When N2O* → NO* + N* on Mo(110) precovered with 1.8 CH2CHCHCH2/nm² (1.12 nm² cell) is calculated with RPBE//rev-vdW-DF2 (remark: the layer rearranges into a lower form than its reference; the layer has a lower arrangement that the search missed; the layer rearranges into a higher form than its reference, and a lower one may exist), the reverse reaction barrier with respect to separately adsorbed products is 2.62 eV. We ran rev-vdW-DF2 on the formation of CH3* and H* from CH4* on the Al/Co-terminated CoAl(110) slab with AlCl preadsorbed at a surface density of 4.4 nm⁻² (0.91 nm² cell) (remark: this method missed its lab check on clean surfaces' barriers) and found that its reverse reaction barrier with respect to separately adsorbed products is 0.90 eV, its transition-state energy relative to the gas-phase reactant is 0.39 eV and its ΔΔE_TS (covered − clean, each vs. gas phase) is -0.09 eV. When the reaction dmap* → CH3N(CH3)CH2C(CH3)O* + H* on Ni-terminated δ-Ni2Si(100) (axes b < a < c) precovered with 15.3 Si per nm² (1.05 nm² cell, dmap: 1-dimethylamino-2-propoxide) is calculated with RPBE//rev-vdW-DF2 (remark: the surface itself rearranges; a structure isn't fully relaxed), the reverse reaction barrier with respect to separately adsorbed products is 1.66 eV. When the reaction SiH3Cl* → SiH2Cl* + H* on Si-terminated MnP-type RhSi(011) (axes b < a < c) precovered with 4.4 CH2CHCH2 per nm² (1.58 nm² cell) is calculated with RPBE//rev-vdW-DF2 (remark: the layer rearranges into a higher form than its reference, and a lower one may exist; DFT didn't follow the whole path), the reverse reaction barrier with respect to separately adsorbed products is 1.38 eV and the transition-state energy relative to the gas-phase reactant is 1.53 eV. We ran RPBE//rev-vdW-DF2 on the conversion of adsorbed N2O to adsorbed N2 plus adsorbed oxygen on Rh(111) covered beforehand by 1.3 hfac per nm² (1.57 nm² cell, hfac: hexafluoroacetylacetonate) and found that its reverse reaction barrier with respect to separately adsorbed products is 2.76 eV and its transition-state energy relative to the gas-phase reactant is 0.57 eV. We ran RPBE//rev-vdW-DF2 on bond scission in SiH3CH3* yielding SiH2CH3* + H* on Si-terminated Mo3Si(110) after adsorption of an additional 8.9 Si atoms nm⁻² (1.35 nm² cell) (remark: the barrier may be too low, as DFT didn't follow the whole path) and found that its reverse reaction barrier with respect to separately adsorbed products is 1.55 eV and its transition-state energy relative to the gas-phase reactant is 0.82 eV. When the reaction RuCl2* → RuCl* + Cl* on Ru/Si-terminated CsCl-type RuSi(110) precovered with 14.4 Si per nm² (0.97 nm² cell) is calculated with rev-vdW-DF2 (remark: this method missed its lab check on clean surfaces' barriers; an adsorbed state may be short-lived; the surface itself rearranges; the saddle has no imaginary mode on a rigid slab; a lower path, on which other bonds change too, may exist), the reverse reaction barrier with respect to separately adsorbed products is 1.11 eV.